Formula & Space group & Case & Functional & Remark & Distance of its best site from the core's centre (charge +1) [Å] \\
\hline
InP & F-43m & In vacancy at the P core of the 30° Shockley partial, Burgers vector 1/6⟨112⟩, line along ⟨110⟩, glide plane (111), core structure: glide set, with its core atoms paired along the line, one defect per 16.7 Å of line & r2SCAN meta-GGA & a neighbour fills the vacancy at the core or in the bulk & 0.6 \\